## dehydrated a-SiO₂ (strained, exposed Si sites, 1.4 free OH nm⁻²), O atom (in C6H15O3Si; bonded to C and Si; accepting an H bond from O) of reacted Si(OEt)4 (split into C6H15O3Si (on O) and C2H5O (on Si)), coverage 0.69 × 10¹⁴ cm⁻²
PBEsol ΔSCF on r2SCAN+rVV10 geometries results
remark: not checked against measurements; one small patch, and a learned potential made the glass; the surface is metastable, as it has a lower form; other products may be lower
ΔBE(O 1s) vs. O bonded to C and Si in TEOS(g): 0.58 eV

## a single Ir adatom at an A step (with a square microfacet), with Sb in every second site of its edge, of Ir(111)
GGA-PBEsol results
remark: the same calculation in r2SCAN+rVV10 missed its lab check on barriers; the adatom is metastable, as it's lower once it enters or rearranges the surface; it may sink or react before it hops; the added element's arrangement is assumed
upper-terrace diffusion barrier (hopping): 0.318 eV
migration barrier along the step bottom, by hopping: 0.881 eV
interlayer hopping barrier E_a, upper step edge → lower terrace: 1.014 eV
excess energy of the hop-down transition state over the terrace-hop transition state: 0.620 eV
energy barrier for an adatom at the upper step edge to descend by exchange with a step-edge atom: 0.263 eV
Ehrlich–Schwöbel barrier via atomic exchange (saddle-point energy at the step minus that on the terrace): -0.131 eV

## monolayer NbOCl₂ (NbOI₂ type), ε_biaxial = +1%, optimised from a polar initial guess
DFT-LDA results
remark: not checked against measurements
E_v vs. top-surface vacuum level: -6.118 eV
E_CBM − E_vac (top side): -5.390 eV

## gaseous SnF(NH2)3, name: triamidofluorotin
ωB97M-V//ωB97X-D3(BJ) results
cation relaxation energy (E_relaxed − E_neutral geometry): -1.15 eV

## alpha-arsenic(III) selenide, Sn_As, Wyckoff 4e, CN = 3 (Se), ⟨d⟩ = 2.42 Å, μ = μ(pure element) for each species
rev-vdW-DF2 with HSE06 band edges results
remark: not checked against measurements
ΔH_f (E_F = E_VBM + E_g/2): -0.09 eV
favored charge state for the Fermi level at the gap center: -1 e

## sliding parallel H-MoTe₂ bilayer (initial stacking AbA BcB, final stacking AbA CaC), ε_xx = ε_yy = -1%, atomic planes listed from the bottom, A/B/C for anions and a/b/c for cations
rev-vdW-DF2 results
remark: not checked against measurements
lattice constant (fixed at the monolayer value under this strain): 3.488 Å
change in the electrostatic potential rise from the vacuum below to the vacuum above: 105.1 mV
switchable 2D polarization (half the absolute change in out-of-plane dipole moment per unit area): 0.465 pC/m
single-layer 2D elastic constant C11: 95.8 N/m
single-layer 2D elastic constant C12: 20.5 N/m

## MoOI₂ bound to the silicon-terminated (10-11) face of hexagonal-phase MoSi₂
optB88-vdW//rev-vdW-DF2 results
remark: the same calculation in rev-vdW-DF2 missed its lab check on binding energies
harmonic Gibbs free energy of adsorption at 10 Pa and 200 °C: -3.14 eV
harmonic Gibbs free energy of adsorption at 10 Pa and 300 °C: -2.82 eV
harmonic Gibbs free energy of adsorption at 10 Pa and 400 °C: -2.52 eV

## gas-phase ion-pair formation e⁻ + Mo(MeCp)(CO)2(NO) → Mo(CO)2(NO)⁺ + MeCp⁻ + e⁻
r2SCAN-D4//ωB97X-D3(BJ) results
remark: not checked against measurements
thermochemical onset at 0 K: 10.16 eV

## isolated Ga atom dissolved in a-SiOₓ of composition x = 1.5, q = +1, E_F = E_g/2 above the VBM, average of the lowest-energy sites of all cells
PBEsol on r2SCAN geometries results
remark: not checked against measurements; the glass is a bond-switching model
solution energy with respect to elemental bulk Ga: 1.68 eV
solution energy relative to a free Ga atom: -1.38 eV

## gas-phase reaction NH3 + cyclo[CH2SiH2CH2SiH2] → CH3SiH2CH2SiH2NH2, second reactant: a molecular model of a carbosilane ring of two Si; surface modeled: a low-k organosilicate
transition-state theory with Eckart tunneling on r2SCAN-D4//ωB97X-D3(BJ) results
remark: not checked against measurements
log10(k_∞/cm³ molecule⁻¹ s⁻¹) at 100 °C: -31.1
log10(k_∞/cm³ molecule⁻¹ s⁻¹) at 200 °C: -27.3
log10(k_∞/cm³ molecule⁻¹ s⁻¹) at 300 °C: -24.8
log10(k_∞/cm³ molecule⁻¹ s⁻¹) at 400 °C: -23.0

## Cu self-diffusion along the coincidence interface of Cu(111) with C-terminated 3C-SiC(-1-1-1), 13:9 surface unit cells, twist angle 13.9°, in-plane strain in SiC of -1.4% and -1.4%
RPBE results
remark: the same calculation in r2SCAN missed its lab check; an idealized interface
formation energy of a Cu vacancy, E_f^vac: 0.44 eV
formation energy of the Cu self-interstitial atom (SIA): 2.25 eV

## gas-phase dissociative ionization e⁻ + Zr(NMe2)2(OH) → Zr(NMe2)(OH) + NMe2⁺ + 2 e⁻
ωB97M-V//ωB97X-D3(BJ) results
remark: not checked against measurements; a ground state's spin is unsure; spin-contaminated; the ion is taken intact, though it has a lower isomer
thermochemical onset at 0 K: 12.73 eV

## ZrPtAl [P-62c], r2SCAN structure
r2SCAN + Boltzmann transport with a constant mean free path results
remark: this method missed its lab check; so anisotropic that a polycrystal's value can lie far from the mean
weak-field ordinary Hall coefficient at 295 K with the magnetic field along the a axis: 5.23 ×10⁻¹⁰ m³/C
ordinary part of the weak-field Hall coefficient at 295 K for H//c (R_H < 0 if electron-like): 9.67 ×10⁻¹⁰ m³/C
direction-averaged initial slope dρ_H/dB of the ordinary Hall resistivity at 295 K (negative if electron-like): 6.71 ×10⁻¹⁰ m³/C

## gaseous Ir(nacnac)3, nacnac: N,N'-dimethyl-2,4-pentanediiminato
ωB97M-V//PBE0-D3(BJ) results
ground-state 2S+1: 1

## β-Si3N4(0001) with 6.0 NH2 and 6.0 NH per nm², Hf atom (in C6H19HfN4; bonded to 3 N, and to 2 N of the surface) of the adsorbed product of the step N-Hf(NEtMe)3* + N2H4 → N-Hf(NEtMe)2(NHNH2)* + HNEtMe (earlier: Hf(NEtMe)4 binds at N-H and loses NEtMe as HNEtMe), coverage 0.67 per nm²
r2SCAN ΔSCF on r2SCAN+rVV10 geometries results
remark: not checked against measurements; the product may have lower forms; less sure for a transition metal in a compound
chemical shift of the Hf 4f7/2 binding energy relative to hafnium bonded to 4 nitrogen atoms in gaseous tetrakis(ethylmethylamido)hafnium: -0.96 eV
initial-state part of the Hf 4f7/2 shift (relative to Hf bonded to 4 N in gaseous Hf(NEtMe)4): -0.16 eV
final-state (screening) part of the Hf 4f7/2 shift (relative to Hf bonded to 4 N in gaseous Hf(NEtMe)4): -0.80 eV

## SiO₂ (amorphous, Si:OH = 6:1, model formula Si₃₆O₇₅H₆), one Xe atom, bottleneck site of one supercell, within a ring formed by 10 Si and 10 O atoms, centred 1.85 Å from the closest atom of the undistorted network, shortest contact Xe···H = 2.86 Å
r2SCAN+rVV10 results
remark: the glass is a bond-switching model
jump length across the barrier: 5.7 Å
max. net displacement of a matrix atom in the diffusion jump: 1.3 Å
single-jump E_a from the less stable side (coarser settings): 1.18 eV
single-hop migration barrier from the deeper site (coarser settings): 2.27 eV

## boron nitride [No. 216], V_B, charge -1, spin 1, about Cs symmetry, nucleus: N with 4 B at 1.56 to 1.58 Å, 2.44 Å from the atom with the most spin, mean of 2 alike
r2SCAN on HSE06 geometries results
remark: in a test radical the isotropic part was over 25% off the all-electron value
isotropic hyperfine parameter A_iso of ¹⁴N: 3.96 MHz
¹⁴N anisotropic hyperfine constant b (A∥ = a + 2b): 1.30 MHz

## La in place of Hf at the 180° domain wall on (010) in polar orthorhombic (Pca21) Hf0.5Zr0.5O2, with the tetragonal pattern kept and the polar layers in register, cations ordered in planes that alternate along c, at -2% biaxial strain across the polar axis, charge -1, defect at (0, 0, 0) of the non-polar parent's cell, one defect per 53 Å² of wall
r2SCAN on r2SCAN+rVV10 geometries results
remark: not checked against measurements; the periodic cell distorts the wall's potential step; a lower state, in which the wall leaves or distant rows reverse, isn't counted; uncorrected for its images' field, which can attract the wall
binding energy between defect and domain wall, E_b > 0 for attraction: 0.413 eV

## bare Mo(110) surface, reaction Hf(NMe2)4 → Hf(NMe2)3* + NMe2* (Hf(NMe2)4 = tetrakis(dimethylamido)hafnium) at a full inhibitor layer of butanethiol (bound by BuSH → C4H9S* + ½ H2; 5.9 per nm²), less one molecule per cell,, 1.54 nm² periodic slab, gas held at 10 Pa
transition-state theory on r2SCAN+rVV10 results
remark: not checked against measurements; a surface atom is drawn up, over an unknown barrier; from a constrained structure, not a true saddle; with estimated vibrations
log10 of the pre-exponential factor for the reaction from the adsorbed state in s⁻¹ at 250 °C: 9.0
log10 k_fwd (k_fwd in s⁻¹, adsorbed reactant) at 250 °C: -50.4

## clean Si(001)-(2×1) capped with a single atomic layer of Ge, reaction SiH3CH3(g) → SiH2CH3* + H* (dissociative adsorption) at the two atoms of one dimer (bare Ge and bare Ge), surface cell area 2.36 nm²
HSE06-D3(BJ)//r2SCAN+rVV10 results
remark: r2SCAN+rVV10 missed its lab check on barriers
activation barrier relative to the adsorbed state: 0.69 eV
E_TS relative to separated reactants: 0.06 eV
ΔE‡_rev: 1.83 eV
E_a,overall (largest energy increase from any state to a later one): 0.69 eV

## 4H-SiC [P63mc], Al on Si's site next to a vacancy of C, 4H polytype, charge 0, spin 1/2, on the hexagonal site of C and the quasi-cubic site of Si, about Cs symmetry, nucleus: C with 4 Si at 1.87 to 1.89 Å, 4.88 Å from the atom with the most spin, mean of 2 alike
HSE06 hybrid DFT results
isotropic HFCC for ¹³C: 19.6 MHz
dipolar ¹³C hyperfine coupling constant T (A∥ = a_iso + 2T): 2.63 MHz
net spin within the atom's Voronoi cell: 0.029 electrons
net s-electron spin within the atom's projector augmented-wave sphere: 0.003 electrons
N_p↑ − N_p↓ in the atom's PAW sphere: 0.013 electrons

## H-terminated Si(111) (one H per surface Si) after addition of 3.5 HCl per nm², recoil ejection of SiCl3 from the surface, 3.779 eV of recoil energy imparted along the outward normal to the entire SiCl₃ moiety, attached via 1 Si–Si bond with its Si lying 1.10 Å beneath the topmost atom, 1.15 nm² simulation cell, 0 K, single run
r2SCAN molecular dynamics results
height gain of the SiCl₃ after 22.79 fs: 0.51 Å
height gain of the SiCl₃ after 49.19 fs: 1.02 Å
height gain of the SiCl₃ after 82.19 fs: 1.52 Å
height gain of the SiCl₃ after 137.19 fs: 2.01 Å

## Nb(110) with a terrace F density of 7.3 per nm², etch step *NbOF + *F → NbOF2(g) (the Nb is an adatom, and takes F from the terrace), surface unit cell of 1.23 nm²
r2SCAN+rVV10 results
ZPE correction to the activation energy: -0.03 eV

## overlayer of NO on Si-terminated HfSi(210) (b < c < a setting), 1.07 nm² surface supercell
rev-vdW-DF2 results
remark: the surface itself rearranges; at best metastable in rev-vdW-DF2
work function for an areal density of 9.4 adsorbates per nm²: 6.22 eV
mean net charge per adsorbate from Bader analysis, coverage 9.4 per nm²: -1.77 e
work function for an areal density of 10.3 adsorbates per nm²: 6.25 eV
mean net charge per adsorbate from Bader analysis, coverage 10.3 per nm²: -1.67 e